According to DFT (PBEsol), tetragonal Mn$_3$Co$_4$Pt [P$\bar{4}$m2] (+4.5% shear strain between [100] and [001]) (remark: doubtful) has a mean nearest-neighbor separation of 2.422 angstrom, a min. Pt–1NN distance of 2.520 angstrom and a d$_{max}$ from Pt to its first coordination shell of 2.649 angstrom.
According to HSE06 hybrid DFT, high tridymite (SiO$_2$) (+1.5% shear strain between [11-20] and [0001]) has a mean nearest-neighbor separation of 1.601 angstrom, a min. O–1NN distance of 1.599 angstrom and a d$_{max}$ from O to its first coordination shell of 1.604 angstrom.
According to DFT (PBEsol), a two-dimensional structure of TiSn$_3$Se$_8$ has a mean nearest-neighbor separation of 2.640 angstrom, a vertical height h between the lowest and highest atoms of 3.211 angstrom, a lattice parameter a of 3.705 angstrom, a unit-cell edge length b of 13.11 angstrom and an average of the 6 shortest interatomic distances from the Ti site of 2.576 angstrom.
According to r2SCAN meta-GGA, tetragonal Ir$_8$Si [I4/mmm] (on the lattice of Ni8Si) has a mean nearest-neighbor separation of 2.415 angstrom and an average of the 12 shortest interatomic distances from the Ir site of 2.458 angstrom.
According to DFT (PBEsol), cubic Rb$_2$MnFeC$_6$N$_6$ [Fm$\bar{3}$m] (+1% uniaxial strain along [111], other dimensions held) has a mean nearest-neighbor separation of 1.564 angstrom, a min. Mn–1NN distance of 1.915 angstrom and a d$_{max}$ from Mn to its first coordination shell of 1.915 angstrom.
According to HSE06 hybrid DFT, cubic PbLa$_2$O$_4$ [Fd$\bar{3}$m] (on the lattice of BaLa2O4) has a mean nearest-neighbor separation of 2.473 angstrom and an average of the 4 shortest interatomic distances from the Pb site of 2.552 angstrom.
According to HSE06+D3, monoclinic In$_2$Ga$_4$TeS$_3$Se$_2$ [Cm] (+3% shear strain between [010] and [001]) has a mean nearest-neighbor separation of 2.444 angstrom, a min. S–1NN distance of 2.342 angstrom and a d$_{max}$ from S to its first coordination shell of 2.543 angstrom.
At the HSE06 hybrid DFT level, monoclinic As$_3$N$_5$ [C2/c] (on the lattice of P3N5) shows a mean nearest-neighbor separation of 1.683 angstrom and an average of the 4 shortest interatomic distances from the As site of 1.730 angstrom.
At the DFT (PBEsol) level, monoclinic In$_2$GaAs$_3$ [C2/m] (on the lattice of In2GaSb3) shows a mean nearest-neighbor separation of 2.626 angstrom and an average of the 8 shortest interatomic distances from the As site of 3.200 angstrom.
At the r2SCAN meta-GGA level, cubic Rb$_2$NbCl$_6$ [Fm$\bar{3}$m] (on the lattice of Rb2NbBr6) shows a mean nearest-neighbor separation of 2.723 angstrom and an average distance from the Cl site to the atoms in its nearest-neighbour shell of 2.427 angstrom.
According to r2SCAN meta-GGA, rhombohedral Co$_2$Pt$_3$ [R$\bar{3}$m] (on the lattice of Ir2Pt3) has a mean nearest-neighbor separation of 2.646 angstrom and an average of the 12 shortest interatomic distances from the Co site of 2.689 angstrom.
At the r2SCAN meta-GGA level, tetragonal GaIn$_2$AlN$_4$ [P4/mmm] (on the lattice of ScIn2AlN4) shows a mean nearest-neighbor separation of 2.252 angstrom and an average of the 6 shortest interatomic distances from the Ga site of 2.256 angstrom.